formula  space group  system  functional  result
(100)-oriented monoclinic ZrTiGe2Si2 surface  C2, #5  8.7 Å slab  PBEsol  average nearest-neighbor distance ⟨d_NN⟩ 2.571 Å; film thickness (nucleus to nucleus) 6.684 Å; min. internuclear distance 2.513 Å
(001)-oriented rocksalt SrO surface  Fm-3m, #225  10.4 Å slab  PBE  average nearest-neighbor distance ⟨d_NN⟩ 2.518 Å; film thickness (nucleus to nucleus) 7.740 Å; min. internuclear distance 2.505 Å
(0001)-oriented corundum-type In2O3 surface  R-3c, #167  9.7 Å slab  PBEsol  average nearest-neighbor distance ⟨d_NN⟩ 2.078 Å; film thickness (nucleus to nucleus) 7.357 Å; min. internuclear distance 1.989 Å
1T-PtSe2  P-3m1  sheet, 2 layers  r2SCAN+D3(BJ)  average nearest-neighbor distance ⟨d_NN⟩ 2.508 Å; vertical distance between the top and bottom atoms 8.024 Å; average interlayer spacing 5.389 Å
1T-HfSe2  -  2D sheet, N = 3 layers  PBE+D3(BJ)  average nearest-neighbor distance ⟨d_NN⟩ 2.672 Å; vertical distance between the top and bottom atoms 15.35 Å; average interlayer spacing 6.090 Å
monoclinic Mo4SSe7  Cm, #8  2D sheet, 1-layer-thick film  r2SCAN+D3(BJ)  average nearest-neighbor distance ⟨d_NN⟩ 2.484 Å; vertical distance between the top and bottom atoms 3.363 Å; cell parameter a 6.573 Å
Sb2Te3  R-3m  sheet, 3 layers  PBE+D3(BJ)  average nearest-neighbor distance ⟨d_NN⟩ 3.029 Å; vertical distance between the top and bottom atoms 27.41 Å; average interlayer spacing 10.02 Å
(110)-oriented cubic CdO surface  F-43m, #216  7.2 Å slab  PBEsol  average nearest-neighbor distance ⟨d_NN⟩ 2.127 Å; film thickness (nucleus to nucleus) 5.450 Å; min. internuclear distance 2.079 Å
BN  P-6m2  sheet, 1 layer  rVV10  average nearest-neighbor distance ⟨d_NN⟩ 1.454 Å; vertical distance between the top and bottom atoms 0.000 Å; cell parameter a 2.519 Å
YPtGa3  I-4m2  (100) surface, 4.1 Å film  PBEsol  average nearest-neighbor distance ⟨d_NN⟩ 2.640 Å; film thickness (nucleus to nucleus) 3.073 Å; min. internuclear distance 2.499 Å
(10-11)-oriented rhombohedral PdNi4 surface  R-3m, #166  6.7 Å slab  PBE  average nearest-neighbor distance ⟨d_NN⟩ 2.433 Å; film thickness (nucleus to nucleus) 5.745 Å; min. internuclear distance 2.394 Å
(101)-oriented tetragonal LaMn2Si2 surface  I4/mmm, #139  7.5 Å slab  PBE  average nearest-neighbor distance ⟨d_NN⟩ 2.472 Å; film thickness (nucleus to nucleus) 6.196 Å; min. internuclear distance 2.299 Å
(11-20)-oriented hexagonal In2Bi surface  P-6m2, #187  13.6 Å slab  PBEsol  average nearest-neighbor distance ⟨d_NN⟩ 3.147 Å; film thickness (nucleus to nucleus) 11.13 Å; min. internuclear distance 3.038 Å
(010)-oriented orthorhombic CaF2 surface  -  5.3 Å slab  PBEsol  average nearest-neighbor distance ⟨d_NN⟩ 2.192 Å; film thickness (nucleus to nucleus) 4.985 Å; min. internuclear distance 2.136 Å
IrSi2  Fm-3m  (111) surface, 6.6 Å film  r²SCAN  average nearest-neighbor distance ⟨d_NN⟩ 2.405 Å; film thickness (nucleus to nucleus) 4.570 Å; min. internuclear distance 2.400 Å
orthorhombic W2S3Te  Pmc21, #26  2D sheet, N = 2 layers  r2SCAN+D3(BJ)  average nearest-neighbor distance ⟨d_NN⟩ 2.454 Å; vertical distance between the top and bottom atoms 10.12 Å; average interlayer spacing 6.624 Å
(0001)-oriented trigonal Co2AlSi2 surface  P-3m1, #164  13.9 Å slab  PBE  average nearest-neighbor distance ⟨d_NN⟩ 2.320 Å; film thickness (nucleus to nucleus) 12.39 Å; min. internuclear distance 2.254 Å
(001)-oriented B20-type MnGe surface  -  9.4 Å slab  PBEsol  average nearest-neighbor distance ⟨d_NN⟩ 2.414 Å; film thickness (nucleus to nucleus) 7.967 Å; min. internuclear distance 2.378 Å
(110)-oriented CsCl-type LiAg surface  Pm-3m, #221  13.4 Å slab  PBE  average nearest-neighbor distance ⟨d_NN⟩ 2.724 Å; film thickness (nucleus to nucleus) 11.56 Å; min. internuclear distance 2.663 Å
Co  -  (111)-oriented film, around 8 angstroms thick, outermost cobalt swapped out for rhodium  PBE  average nearest-neighbor distance ⟨d_NN⟩ 2.496 Å; vertical distance between the top and bottom atoms 6.343 Å; first-neighbor distance from a substitutional site to the film's host atoms 2.590 Å
(110)-oriented zincblende CdS surface  -  6.3 Å slab  PBE  average nearest-neighbor distance ⟨d_NN⟩ 2.510 Å; film thickness (nucleus to nucleus) 4.455 Å; min. internuclear distance 2.484 Å
MnP-type WP  Pnma  (100) surface, 8.5 Å film  PBEsol  average nearest-neighbor distance ⟨d_NN⟩ 2.432 Å; film thickness (nucleus to nucleus) 7.405 Å; min. internuclear distance 2.402 Å
(010)-oriented monoclinic BiSbSTe2 surface  Cm, #8  4.2 Å slab  PBEsol  average nearest-neighbor distance ⟨d_NN⟩ 2.645 Å; film thickness (nucleus to nucleus) 4.329 Å; min. internuclear distance 2.403 Å
CrI3  -  2D sheet  PBE  average nearest-neighbor distance ⟨d_NN⟩ 2.737 Å; vertical distance between the top and bottom atoms 3.126 Å; cell parameter a 7.000 Å; I–neighbour distance averaged over the 2 closest atoms 2.737 Å
CsCl-type CoSi  Pm-3m  (110) surface, 9.7 Å film  PBEsol  average nearest-neighbor distance ⟨d_NN⟩ 2.324 Å; film thickness (nucleus to nucleus) 7.972 Å; min. internuclear distance 2.267 Å
(110)-oriented orthorhombic BaSrSi4 surface  C2221, #20  6.7 Å slab  r²SCAN  average nearest-neighbor distance ⟨d_NN⟩ 2.632 Å; film thickness (nucleus to nucleus) 5.512 Å; min. internuclear distance 2.340 Å
(001)-oriented monoclinic YNbO4 surface  P2/c, #13  10.5 Å slab  PBEsol  average nearest-neighbor distance ⟨d_NN⟩ 1.931 Å; film thickness (nucleus to nucleus) 9.848 Å; min. internuclear distance 1.816 Å
(10-10)-oriented wurtzite CdSe surface  -  15.2 Å slab  PBE  average nearest-neighbor distance ⟨d_NN⟩ 2.645 Å; film thickness (nucleus to nucleus) 13.16 Å; min. internuclear distance 2.560 Å
Ga3Al2Sb5  I-4m2  (100) surface, 6.6 Å film  PBE  average nearest-neighbor distance ⟨d_NN⟩ 2.689 Å; film thickness (nucleus to nucleus) 4.946 Å; min. internuclear distance 2.676 Å
(010)-oriented monoclinic Hf2TiMoC4 surface  C2/m, #12  4.7 Å slab  PBEsol  average nearest-neighbor distance ⟨d_NN⟩ 2.126 Å; film thickness (nucleus to nucleus) 3.241 Å; min. internuclear distance 2.054 Å
(010)-oriented monoclinic Al6As2PSb3 surface  Cm, #8  6.2 Å slab  PBEsol  average nearest-neighbor distance ⟨d_NN⟩ 2.480 Å; film thickness (nucleus to nucleus) 4.889 Å; min. internuclear distance 2.416 Å
(0001)-oriented 2H-Au surface  -  7.2 Å slab  PBEsol  average nearest-neighbor distance ⟨d_NN⟩ 2.865 Å; film thickness (nucleus to nucleus) 4.795 Å; min. internuclear distance 2.865 Å